{"compound": "Al3As2Sb", "space_group": "No. 44", "system": "substitutional Sn on the Sb site (Sn_Sb), substitution level 1/5", "method": "PET-OMat-S (machine-learned potential)", "substitution energy [eV]": 1.14}